First-principles data

DFT-r2SCAN gives Au<sub>2</sub>NiAl (#123) an average Bader volume of Au of 20.4 Å³, an average Bader volume of Ni of 11.6 Å³ and an average Bader volume of Al of 6.6 Å³. DFT-r2SCAN predicts that LaTa<sub>2</sub>O<sub>5</sub>N (#7) has an average Bader volume of La of 18.1 Å³, an average Bader volume of Ta of 9.4 Å³, an average Bader volume of O of 13.2 Å³ and an average Bader volume of N of 15.1 Å³. DFT-r2SCAN gives LaBi<sub>7</sub>Ti<sub>6</sub>O<sub>24</sub> (#1) an average Bader volume of La of 16.9 Å³, an average Bader volume of Bi of 18.0 Å³, an average Bader volume of Ti of 7.0 Å³ and an average Bader volume of O of 12.7 Å³. DFT-r2SCAN predicts that NiMo<sub>3</sub>S<sub>4</sub> (#2) has an average Bader volume of Ni of 12.5 Å³, an average Bader volume of Mo of 13.1 Å³ and an average Bader volume of S of 20.5 Å³. r2SCAN+rVV10 gives NaTl<sub>3</sub>Pa<sub>2</sub>Te<sub>6</sub> (#12) an average Bader volume of Na of 10.2 Å³, an average Bader volume of Tl of 32.4 Å³, an average Bader volume of Pa of 23.9 Å³ and an average Bader volume of Te of 44.8 Å³. DFT-r2SCAN predicts that BaIn2Sn6 (Immm) has an average Bader volume of Ba of 31.3 Å³, an average Bader volume of In of 28.1 Å³ and an average Bader volume of Sn of 33.7 Å³. DFT-r2SCAN predicts that ZrTa<sub>2</sub>Co<sub>9</sub> (#166) has an average Bader volume of Zr of 13.4 Å³, an average Bader volume of Ta of 14.7 Å³ and an average Bader volume of Co of 12.2 Å³. DFT-r2SCAN predicts that EuCu<sub>6</sub>P<sub>2</sub> (#123) has an average Bader volume of Eu of 18.8 Å³, an average Bader volume of Cu of 12.1 Å³ and an average Bader volume of P of 19.6 Å³. DFT-r2SCAN predicts that Y<sub>5</sub>Zn<sub>2</sub>Bi (#140) has an average Bader volume of Y of 20.3 Å³, an average Bader volume of Zn of 32.9 Å³ and an average Bader volume of Bi of 44.9 Å³. r2SCAN+rVV10 gives P<sub>2</sub>Se (#12) an average Bader volume of P of 21.8 Å³ and an average Bader volume of Se of 32.7 Å³. r2SCAN+rVV10 predicts that SrPtBi (#109) has an average Bader volume of Sr of 19.9 Å³, an average Bader volume of Pt of 31.9 Å³ and an average Bader volume of Bi of 32.6 Å³. r2SCAN+U predicts that CuPdO<sub>2</sub> (#47) has an average Bader volume of Cu of 11.0 Å³, an average Bader volume of Pd of 14.9 Å³ and an average Bader volume of O of 10.5 Å³. DFT-r2SCAN predicts that CsLaPdO<sub>3</sub> (#12) has an average Bader volume of Cs of 31.9 Å³, an average Bader volume of La of 18.4 Å³, an average Bader volume of Pd of 17.1 Å³ and an average Bader volume of O of 13.6 Å³. r2SCAN+rVV10 predicts that C<sub>12</sub>H<sub>8</sub>MnN<sub>8</sub> (#4) has an average Bader volume of Mn of 10.7 Å³, an average Bader volume of C of 10.0 Å³, an average Bader volume of N of 14.2 Å³ and an average Bader volume of H of 6.5 Å³. DFT-r2SCAN predicts that A-site-ordered spinel LiInCr<sub>4</sub>S<sub>8</sub> has an average Bader volume of Li of 3.6 Å³, an average Bader volume of In of 18.9 Å³, an average Bader volume of Cr of 9.8 Å³ and an average Bader volume of S of 25.3 Å³. DFT-r2SCAN predicts that Ni<sub>15</sub>AlSi<sub>4</sub> (#123) has an average Bader volume of Ni of 10.8 Å³, an average Bader volume of Al of 4.9 Å³ and an average Bader volume of Si of 10.7 Å³. r2SCAN+U predicts that ZnMn<sub>2</sub>GeO<sub>6</sub> (#146) has an average Bader volume of Zn of 9.3 Å³, an average Bader volume of Mn of 8.1 Å³, an average Bader volume of Ge of 6.2 Å³ and an average Bader volume of O of 11.6 Å³. r2SCAN+rVV10 gives C8H12FNO4S (P-1) an average Bader volume of C of 8.4 Å³, an average Bader volume of H of 5.3 Å³, an average Bader volume of O of 17.9 Å³, an average Bader volume of N of 10.9 Å³, an average Bader volume of S of 5.5 Å³ and an average Bader volume of F of 16.8 Å³. r2SCAN+U gives K<sub>2</sub>BaPu<sub>2</sub>O<sub>7</sub> (#139) an average Bader volume of K of 20.8 Å³, an average Bader volume of Ba of 22.9 Å³, an average Bader volume of Pu of 14.6 Å³ and an average Bader volume of O of 16.0 Å³. DFT-r2SCAN gives La<sub>4</sub>AgAl (#11) an average Bader volume of La of 28.6 Å³, an average Bader volume of Ag of 36.0 Å³ and an average Bader volume of Al of 33.9 Å³. DFT-r2SCAN predicts that HfPd2Au4 (C2/m) has an average Bader volume of Hf of 12.1 Å³, an average Bader volume of Pd of 17.0 Å³ and an average Bader volume of Au of 20.3 Å³. DFT-r2SCAN predicts that Li<sub>2</sub>P<sub>2</sub>S<sub>6</sub> (#12) has an average Bader volume of Li of 4.1 Å³, an average Bader volume of P of 10.2 Å³ and an average Bader volume of S of 30.6 Å³. DFT-r2SCAN predicts that Fe<sub>3</sub>NiAs<sub>8</sub> (#10) has an average Bader volume of Fe of 10.8 Å³, an average Bader volume of Ni of 11.3 Å³ and an average Bader volume of As of 17.9 Å³. DFT-r2SCAN gives TaCr<sub>4</sub>Al (#216) an average Bader volume of Ta of 15.9 Å³, an average Bader volume of Cr of 13.2 Å³ and an average Bader volume of Al of 9.5 Å³.